| formula | space group | case | theory | remark | ¹⁷⁷Hf isotropic hyperfine parameter a_iso [MHz] | ¹⁷⁷Hf dipolar HFC A_dip (A∥ = A_iso + 2A_dip) [MHz] |
|---|---|---|---|---|---|---|
| monoclinic HfO2 | P21/c | Hf-site Ta neighboring Hf-site Ca (TaHf–CaHf), charge 0, spin 1/2, about C1 symmetry, nucleus: Hf with 7 O at 2.04 to 2.26 Å, 3.98 Å from the atom with the most spin | DD-PBE0 on HSE06 geometries | this charge is never the stable one; the isotropic part lacks core polarization | 7.47 | 3.24 |